Computed values

C10H12N2 (Cc), at 1.5 GPa / r2SCAN+D3(BJ) / lowest ω_opt(Γ) (< 0 if imaginary) 18.25 1/cm
CoInS2 (P6_3/mmc) / MACE-MPA-0 (machine-learned potential) / lowest ω_opt(Γ) (< 0 if imaginary) 15.95 1/cm
CrNi6P (P4/mmm) / MACE-MPA-0 (machine-learned potential) / lowest ω_opt(Γ) (< 0 if imaginary) 75.84 1/cm
STeY2 (R3m) / HSE06 / lowest ω_opt(Γ) (< 0 if imaginary) 125.7 1/cm
CaY3In8 (R3m) / PET-OMAD-S (machine-learned potential) / lowest ω_opt(Γ) (< 0 if imaginary) 12.83 1/cm
AsGa6NP4 (P3m1) / SevenNet-l3i5 (machine-learned potential) / lowest ω_opt(Γ) (< 0 if imaginary) 40.94 1/cm
Mg3Hg3Se5Te (P3m1) / r2SCAN / lowest ω_opt(Γ) (< 0 if imaginary) 16.16 1/cm
HfSnMo2O10 (P-1) / PBEsol / lowest ω_opt(Γ) (< 0 if imaginary) 50.86 1/cm / mean high-frequency relative permittivity 3.725 / mean long-wavelength refractive index 1.930
MgPbSnSe3 (P3m1) / MACE-MPA-0 (machine-learned potential) / lowest ω_opt(Γ) (< 0 if imaginary) 46.69 1/cm
C2N4O4S3 (C2/c), at 4.5 GPa / r2SCAN+D3(BJ) / lowest ω_opt(Γ) (< 0 if imaginary) 67.24 1/cm
C28H20N2O2S2 (P2_1/c), 2 GPa / rVV10 / lowest ω_opt(Γ) (< 0 if imaginary) 37.84 1/cm
Ir3Mg4 (R-3m) / HSE06 (remark: doubtful: it relaxed to a cell whose proportions differ from the given one's by over 8%) / lowest ω_opt(Γ) (< 0 if imaginary) 71.36 1/cm
AuPt4Tb (F-43m) / PET-OMat-S (machine-learned potential) / lowest ω_opt(Γ) (< 0 if imaginary) 23.28 1/cm
VFe2Al (Fm-3m), -1% biaxial strain in the (001) plane / r2SCAN / lowest ω_opt(Γ) (< 0 if imaginary) 257.2 1/cm
SrTa2P2O11 (Cm) / PET-MAD-S 1.6 (machine-learned potential) / lowest ω_opt(Γ) (< 0 if imaginary) -85.23 1/cm
C20H8N2S4 (P2_1), 4.5 GPa / PET-OMAD-S+D3(BJ) (machine-learned potential) / lowest ω_opt(Γ) (< 0 if imaginary) 15.31 1/cm